With PBEsol, we obtain for NaBiSeTe (space group R3m) a bulk modulus of 33 GPa.
Calculations on chalcopyrite cadmium silicon arsenide (space group I-42d) with PBEsol yield a lowest optical phonon at the zone centre (negative if imaginary) of 43.93 cm⁻¹.
Calculations on LiPd (space group P-6m2) (+1.5% biaxial strain in the (10-10) plane) with WC+SOC yield a density of states within about 0.2 eV of the Fermi level of 0.332 states/eV per atom and a mean Fermi velocity of 7.338 10⁵ m/s.
With MACE-MPA-0 (machine-learned potential), we obtain for Ga4Te2SeS (space group Pm) a bulk modulus of 34 GPa.